Crystal & Space group & Functional & Result \\
\hline
orthorhombic NaCa$_{2}$Pt$_{2}$ intermetallic & Immm, #71 & r2SCAN meta-GGA & density 7.20 g/cm³; energy above competing phases 60 meV/atom; cohesive energy 4.04 eV/atom; states at Fermi level 0.29 per eV per atom \\
orthorhombic RbLiSiP$_{2}$ & Cmme, #67 & r²SCAN+rVV10 & density 2.68 g/cm³; energy above competing phases -52 meV/atom; cohesive energy 3.54 eV/atom \\